Computed values

Al3Ga2N3P2 (R3m) by r2SCAN → density of states within about 0.2 eV of the Fermi level 0.059 states/eV per atom
SeSnTe (P-3m1) by rVV10 → lowest optical phonon at the zone centre (negative if imaginary) 32.87 cm⁻¹
Ag2FrKTe2 (P-3m1) by PBEsol → mean electron effective mass 0.06 m_e
Al3Sn (Pm-3m) by r²SCAN+D3(BJ) → density of states within about 0.2 eV of the Fermi level 0.395 states/eV per atom, Drude plasma energy (mean over directions) 11.86 eV, resistivity times mean free path, ρλ (mean over directions) 5.654 10⁻¹⁶ Ω m²
GeHf2Nb (P4/mmm) by PBEsol → calculated band gap 0.00 eV
NiPt2Ta (I4/mmm) by TPSS → volume 14.5 Å³/atom
Ti4Zn (I4/mmm), +1.2% (100) biaxial strain by MACE-MPA-0 (machine-learned potential) → lowest optical phonon at the zone centre (negative if imaginary) 104.9 cm⁻¹
Ba6Cd2In3Na (Immm), +1% (010) biaxial strain by r2SCAN → density of states within about 0.4 eV of the Fermi level 0.789 states/eV per atom, energy relative to the unstrained cell 0.946 meV/atom, mean in-plane stress, positive in tension 0.332 GPa
Ba2Sb (Fm-3m) by r²SCAN-L → formation energy -1.01 eV/atom
C2GeMg3N6 (C2/m) by PBEsol (remark: doubtful: it relaxed to a cell whose proportions differ from the given one's by over 8%) → calculated band gap 2.24 eV
HfMgSe3 (R-3) by r2SCAN → static dielectric constant 23.1
ZrV2Ga4 (I4/mmm) by r2SCAN → volume 15.2 Å³/atom